First-principles data

Co2PtSe4 (space group Fd-3m)
functional: r²SCAN
reflectance (λ = 450 nm): 47 %
reflectance (λ = 550 nm): 52 %
reflectance (λ = 633 nm): 50 %
reflectance (λ = 650 nm): 50 %

V$_{2}$O$_{5}$ (space group Cmcm)
functional: HSE
calculated electronic band gap: 3.70 eV
measured: V2O5 (Pmmn): band gap 2.23 eV

Ca4V2O9 (space group P-3c1)
functional: r²SCAN
E(VB) − E(VB−1): 0.00 eV

C$_{10}$H$_{4}$N$_{4}$S$_{2}$ (space group P2$_{1}$/c)
functional: r2SCAN+rVV10
formation energy relative to the convex hull: 241 meV atom⁻¹
cohesive energy: 5.47 eV atom⁻¹
ρ: 1.80 g/cc

LiClO4 (space group Pnma)
functional: r2SCAN shifted to the HSE06 gap
refractive index for 589 nm light polarised parallel to the a-axis: 1.59
refractive index at 589 nm for light polarized along b: 1.60
real part of the refractive index for E ∥ c at 589 nm: 1.60

Ce$_{2}$SiS$_{5}$ (space group P2$_{1}$/c)
functional: r²SCAN
net magnetization: 0.06 μB per atom

Pa$_{2}$NiSi$_{3}$ (space group Pmm2)
functional: r²SCAN
average volume of protactinium atoms by Bader partitioning: 20.8 Å³
average volume of nickel atoms by Bader partitioning: 15.6 Å³
average volume of silicon atoms by Bader partitioning: 17.1 Å³

Sc$_{4}$IrAu$_{2}$ (space group R-3m)
functional: r²SCAN
unscreened plasma energy of the conduction electrons: 3.03 eV
smallest principal Drude plasma energy ħω_p: 2.98 eV
lowest plasmon frequency: 12.20 eV
Q$_{LSP}$ (−ε′/ε″) at 633 nm: 0.35
total solar absorptance of an opaque surface: 46 %
visible light transmittance of a 10 nm film: 42 %

Ag2ZrTe3 (space group P21/m)
functional: r2SCAN+rVV10
avg. Bader charge (Ag): 0.00 e
avg. Bader charge (Zr): 1.71 e
avg. Bader charge (Te): -0.57 e

CaScCu$_{2}$Si$_{2}$ (space group P-3m1)
functional: r²SCAN
DOS at the Fermi level: 0.46 per eV per atom

Ba$_{2}$O(OH)$_{2}$ (space group C2/m)
functional: r²SCAN
effective mass of electrons: 0.72 mₑ

Ba$_{2}$CuAgSb$_{2}$ (space group P-6m2)
functional: r2SCAN+rVV10
shortest Ag–Sb distance: 2.73 angstrom
shortest Cu–Sb distance: 2.73 angstrom
shortest Ba–Cu distance: 3.58 angstrom

CaIn2Se4 (space group Cccm)
functional: r2SCAN+rVV10
zz component of the Ca electric-field-gradient tensor in its principal axis system: -1.12 ×10²¹ V/m²
EFG asymmetry parameter η at the Ca site: 0.38
absolute value of eQV_zz/h at the calcium nucleus: 1.11 MHz
highest zero-field quadrupole resonance frequency of the Ca nuclei: 0.234 MHz
zz component of the In electric-field-gradient tensor in its principal axis system: -8.17 ×10²¹ V/m²
EFG asymmetry parameter η at the In site: 0.73

K$_{2}$CuCrSe$_{4}$ (space group Fddd)
functional: r2SCAN+rVV10
number of electrons in occupied 4p states per Se atom: 4.7
mean energy of the filled selenium 4p states measured from the Fermi level: -2.63 eV

TlPr(SeO3)2 (space group C2/c)
functional: r2SCAN shifted to the HSE06 gap
RI (long-wavelength limit): 1.93
electronic part of the relative permittivity (ε$_{el}$): 3.72
refractive index n (λ = 589 nm): 1.97
Δn (long-wavelength limit): 0.117
refractive-index anisotropy at 589 nm: 0.128
Abbe no.: 30

Ba5Bi2O2 (space group P4/mmm)
functional: HSE06 with spin–orbit coupling
smallest principal electron effective mass: 0.081 mₑ
largest eigenvalue of the electron effective-mass tensor: 0.49 mₑ
n-type DOS effective mass: 0.21 mₑ
effective conduction band density of states (300 K): 2.5e+18 per cm³
hole effective mass m$_{p}$*: 0.15 mₑ
minimum hole effective mass over all directions: 0.12 mₑ

Ta$_{2}$TeSe$_{2}$ (space group C2/m)
functional: r2SCAN+rVV10
position of the reflectivity dip: 390 nm
reflectance R(λ$_{dip}$): 31 %

Fr$_{3}$InS$_{3}$ (space group C2/m)
functional: r2SCAN+rVV10
formation energy relative to the convex hull: 0.0 meV atom⁻¹
ρ: 5.46 g/cc
heat of formation with spin-orbit effects included: -1.261 eV atom⁻¹

C$_{9}$H$_{20}$N$_{2}$O$_{4}$ (space group Cmc2$_{1}$)
functional: r2SCAN+rVV10
shortest H–O distance: 0.98 angstrom
shortest H–N distance: 1.04 angstrom
shortest C–H distance: 1.09 angstrom
shortest O–N distance: 1.24 angstrom
shortest C–N distance: 1.52 angstrom

Y$_{2}$NiMnO$_{6}$ (space group C2/m)
functional: r2SCAN+U
m*$_{h}$,b: 0.59 mₑ
m* of holes at 4° from the c-axis: 0.63 mₑ
m$_{h}$* (4° from a*): 11 mₑ

rhombohedral Cr2S3 (space group R-3)
functional: r²SCAN
avg. Bader charge (Cr): 1.41 e
avg. Bader charge (S): -0.94 e

Sc$_{3}$Rh$_{4}$Ga (space group R-3m)
functional: r²SCAN
avg. Bader charge (Sc): 1.57 e
avg. Bader charge (Rh): -1.25 e
avg. Bader charge (Ga): 0.27 e

MoCo$_{2}$Rh (space group Cmcm)
functional: r²SCAN
ρλ along the worst axis: 20.0 ×10⁻¹⁶ Ω m²

BaPdP (space group P2$_{1}$/c)
functional: r2SCAN+rVV10
number of electrons in occupied 5p states per Ba atom: 6.0
normalized first moment of the occupied Ba 5p projected density of states about the VBM: -13.89 eV
number of electrons in occupied 4d states per Pd atom: 9.3
normalized first moment of the occupied Pd 4d projected density of states about the VBM: -3.69 eV
number of electrons in occupied 3p states per P atom: 4.3
normalized first moment of the occupied P 3p projected density of states about the VBM: -3.02 eV